SnO<sub>2</sub>-Ga<sub>2</sub>O<sub>3</sub>-In<sub>2</sub>O<sub>3</sub> glass (molar ratio 84.4:11.6:4) was studied in r2SCAN with HSE06's shift (remark: a learned potential made the glass), where its computed band gap energy by the Tauc method equals 2.23 eV and its n at 633 nm equals 2.076. SnO<sub>2</sub>–GeO<sub>2</sub>–ZnO glass (55 mol% SnO<sub>2</sub>, 29 mol% GeO<sub>2</sub>, 16 mol% ZnO) was studied in r2SCAN with HSE06's shift (remark: a learned potential made the glass), where its computed band gap energy by the Tauc method equals 2.55 eV and its n at 633 nm equals 1.974. amorphous Ge26Si23Te51 was studied in r2SCAN with HSE06's shift (remark: a learned potential made the glass; this method failed a lab check: Tauc gap, between like materials), where its computed band gap energy by the Tauc method equals 0.801 eV. Within r2SCAN with HSE06's shift, amorphous Al63B37 oxide (remark: a learned potential made the glass) is found to have a computed band gap energy by the Tauc method of 6.31 eV and a n at 633 nm of 1.616. SiO<sub>2</sub>–Na<sub>2</sub>O glass (96.9 mol% SiO<sub>2</sub>, 3.1 mol% Na<sub>2</sub>O) was studied in r2SCAN with HSE06's shift (remark: a learned potential made the glass), where its computed band gap energy by the Tauc method equals 7.68 eV and its n at 633 nm equals 1.471. Within r2SCAN with HSE06's shift, amorphous Hf67Zr25Al8 oxide (remark: a learned potential made the glass) is found to have a computed band gap energy by the Tauc method of 5.19 eV and a n at 633 nm of 2.102. Within r2SCAN with HSE06's shift, HfO<sub>2</sub>–La<sub>2</sub>O<sub>3</sub> glass (94.7 mol% HfO<sub>2</sub>, 5.3 mol% La<sub>2</sub>O<sub>3</sub>) (remark: a learned potential made the glass) is found to have a computed band gap energy by the Tauc method of 5.56 eV and a n at 633 nm of 2.078. Ga<sub>2</sub>O<sub>3</sub>–SnO<sub>2</sub> glass (55 mol% Ga<sub>2</sub>O<sub>3</sub>, 45 mol% SnO<sub>2</sub>) was studied in r2SCAN with HSE06's shift (remark: a learned potential made the glass), where its computed band gap energy by the Tauc method equals 2.65 eV and its n at 633 nm equals 1.955. ZrO<sub>2</sub>–Al<sub>2</sub>O<sub>3</sub>–SiO<sub>2</sub>–Ta<sub>2</sub>O<sub>5</sub> glass (62.6 mol% ZrO<sub>2</sub>, 15.3 mol% Al<sub>2</sub>O<sub>3</sub>, 14.7 mol% SiO<sub>2</sub>, 7.4 mol% Ta<sub>2</sub>O<sub>5</sub>) was studied in r2SCAN with HSE06's shift (remark: a learned potential made the glass), where its computed band gap energy by the Tauc method equals 5.19 eV and its n at 633 nm equals 1.990. Hf<sub>0.74</sub>Sc<sub>0.19</sub>Zr<sub>0.07</sub>O<sub>0.99</sub>N<sub>0.61</sub> glass was studied in r2SCAN with HSE06's shift (remark: a learned potential made the glass), where its computed band gap energy by the Tauc method equals 3.50 eV and its n at 633 nm equals 2.392. Within r2SCAN with HSE06's shift, La<sub>2</sub>O<sub>3</sub>–SrO–ZrO<sub>2</sub>–TiO<sub>2</sub> glass (38.9 mol% La<sub>2</sub>O<sub>3</sub>, 26.4 mol% SrO, 23.6 mol% ZrO<sub>2</sub>, 11.1 mol% TiO<sub>2</sub>) (remark: a learned potential made the glass) is found to have a computed band gap energy by the Tauc method of 4.78 eV and a n at 633 nm of 2.055. SiO<sub>2</sub>–B<sub>2</sub>O<sub>3</sub>–Al<sub>2</sub>O<sub>3</sub>–TiO<sub>2</sub> glass (40.5 mol% SiO<sub>2</sub>, 15.7 mol% B<sub>2</sub>O<sub>3</sub>, 15 mol% Al<sub>2</sub>O<sub>3</sub>, 28.8 mol% TiO<sub>2</sub>) was studied in r2SCAN with HSE06's shift (remark: a learned potential made the glass), where its computed band gap energy by the Tauc method equals 4.61 eV and its n at 633 nm equals 1.664. amorphous Bi17Ti13Ga6Te64 oxide was studied in r2SCAN with HSE06's shift (remark: a learned potential made the glass), where its computed band gap energy by the Tauc method equals 3.59 eV and its n at 633 nm equals 2.227. Within r2SCAN with HSE06's shift, SiO<sub>2</sub>–Y<sub>2</sub>O<sub>3</sub>–SrO glass (81.3 mol% SiO<sub>2</sub>, 7 mol% Y<sub>2</sub>O<sub>3</sub>, 11.8 mol% SrO) (remark: a learned potential made the glass) is found to have a computed band gap energy by the Tauc method of 6.67 eV and a n at 633 nm of 1.568. Ge<sub>27</sub>Te<sub>56</sub>Se<sub>17</sub> glass (at.%) was studied in r2SCAN with HSE06's shift (remark: a learned potential made the glass; this method failed a lab check: Tauc gap, between like materials), where its computed band gap energy by the Tauc method equals 0.721 eV. amorphous Ge21Se68Te11 was studied in r2SCAN with HSE06's shift (remark: a learned potential made the glass; this method failed a lab check: Tauc gap, between like materials), where its computed band gap energy by the Tauc method equals 1.54 eV. amorphous Zr64Hf16Al12Si8 oxynitride with 11% N was studied in r2SCAN with HSE06's shift (remark: a learned potential made the glass), where its computed band gap energy by the Tauc method equals 4.06 eV and its n at 633 nm equals 2.182. Within r2SCAN with HSE06's shift, Si<sub>0.83</sub>Sr<sub>0.17</sub>O<sub>0.45</sub>N<sub>0.92</sub> glass (remark: a learned potential made the glass) is found to have a computed band gap energy by the Tauc method of 4.79 eV and a n at 633 nm of 1.864. amorphous Hf69Y31 oxide was studied in r2SCAN with HSE06's shift (remark: a learned potential made the glass), where its computed band gap energy by the Tauc method equals 5.52 eV and its n at 633 nm equals 2.068. HfO<sub>2</sub>–SiO<sub>2</sub>–Al<sub>2</sub>O<sub>3</sub> glass (88.7 mol% HfO<sub>2</sub>, 8.2 mol% SiO<sub>2</sub>, 3.1 mol% Al<sub>2</sub>O<sub>3</sub>) was studied in r2SCAN with HSE06's shift (remark: a learned potential made the glass), where its computed band gap energy by the Tauc method equals 5.62 eV and its n at 633 nm equals 2.020. Within r2SCAN with HSE06's shift, Hf<sub>0.48</sub>Y<sub>0.2</sub>Al<sub>0.17</sub>La<sub>0.15</sub>O<sub>0.7</sub>N<sub>0.7</sub> glass (remark: a learned potential made the glass) is found to have a computed band gap energy by the Tauc method of 3.28 eV and a n at 633 nm of 2.339. Within r2SCAN with HSE06's shift, HfO<sub>2</sub>–Al<sub>2</sub>O<sub>3</sub>–ZrO<sub>2</sub> glass (52.6 mol% HfO<sub>2</sub>, 17 mol% Al<sub>2</sub>O<sub>3</sub>, 30.4 mol% ZrO<sub>2</sub>) (remark: a learned potential made the glass) is found to have a computed band gap energy by the Tauc method of 5.41 eV and a n at 633 nm of 2.027. Within r2SCAN with HSE06's shift, Si<sub>0.84</sub>B<sub>0.1</sub>Ba<sub>0.06</sub>O<sub>0.45</sub>N<sub>0.96</sub> glass (remark: a learned potential made the glass) is found to have a computed band gap energy by the Tauc method of 4.82 eV and a n at 633 nm of 1.841. Within r2SCAN with HSE06's shift, amorphous Sn65Ge22Zn13 oxide (remark: a learned potential made the glass) is found to have a computed band gap energy by the Tauc method of 2.48 eV and a n at 633 nm of 2.001. amorphous Hf39Zr36La25 oxynitride with 40% N was studied in r2SCAN with HSE06's shift (remark: a learned potential made the glass), where its computed band gap energy by the Tauc method equals 3.39 eV and its n at 633 nm equals 2.404. Within r2SCAN with HSE06's shift, Si<sub>0.82</sub>Mg<sub>0.18</sub>O<sub>1.44</sub>N<sub>0.25</sub> glass (remark: a learned potential made the glass) is found to have a computed band gap energy by the Tauc method of 5.95 eV and a n at 633 nm of 1.577. Within r2SCAN with HSE06's shift, As<sub>35</sub>Sb<sub>24</sub>Se<sub>41</sub> glass (at.%) (remark: a learned potential made the glass; this method failed a lab check: Tauc gap, between like materials) is found to have a computed band gap energy by the Tauc method of 1.12 eV. Within r2SCAN with HSE06's shift, Ge<sub>5</sub>Sb<sub>38</sub>Te<sub>57</sub> glass (at.%) (remark: a learned potential made the glass; this method failed a lab check: Tauc gap, between like materials) is found to have a computed band gap energy by the Tauc method of 0.677 eV. Ge<sub>10</sub>As<sub>11</sub>Sb<sub>17</sub>S<sub>62</sub> glass (at.%) was studied in r2SCAN with HSE06's shift (remark: a learned potential made the glass; this method failed a lab check: Tauc gap, between like materials), where its computed band gap energy by the Tauc method equals 2.21 eV. Within r2SCAN with HSE06's shift, Ge<sub>35</sub>As<sub>5</sub>Se<sub>60</sub> glass (at.%) (remark: a learned potential made the glass; this method failed a lab check: Tauc gap, between like materials) is found to have a computed band gap energy by the Tauc method of 1.45 eV. HfO<sub>2</sub>–Y<sub>2</sub>O<sub>3</sub>–Al<sub>2</sub>O<sub>3</sub> glass (56.1 mol% HfO<sub>2</sub>, 23.7 mol% Y<sub>2</sub>O<sub>3</sub>, 20.1 mol% Al<sub>2</sub>O<sub>3</sub>) was studied in r2SCAN with HSE06's shift (remark: a learned potential made the glass), where its computed band gap energy by the Tauc method equals 5.70 eV and its n at 633 nm equals 1.954. Within r2SCAN with HSE06's shift, Al<sub>0.38</sub>Hf<sub>0.33</sub>Si<sub>0.29</sub>O<sub>1.68</sub>N<sub>0.09</sub> glass (remark: a learned potential made the glass) is found to have a computed band gap energy by the Tauc method of 5.56 eV and a n at 633 nm of 1.799.